DFT results

* rutile TiO₂ in P4₂/mnm, tetragonal, Tc substitutional on Ti, charge +2, spin 1/2, about C2 symmetry, nucleus: Tc with 6 O at 1.74 to 2.12 Å, part of the defect and with the most spin: r2SCAN on HSE06 geometries (remark: transition-metal guests' couplings missed their lab check; the orbital term is left out, and may be large) isotropic hyperfine coupling constant a_iso of ⁹⁹Tc -317 MHz, technetium-99 anisotropic hyperfine coupling b (A∥ = a + 2b) -126 MHz
* B4 ZnO, Tc substitutional on Zn, charge +1, spin 2, about Cs symmetry, nucleus: Tc with 5 O at 2.05 to 2.19 Å, part of the defect and with the most spin: DD-PBE0 on HSE06 geometries (remark: transition-metal guests' couplings missed their lab check; the orbital term is left out, and may be large) isotropic hyperfine coupling constant a_iso of ⁹⁹Tc -290 MHz, technetium-99 anisotropic hyperfine coupling b (A∥ = a + 2b) -31.7 MHz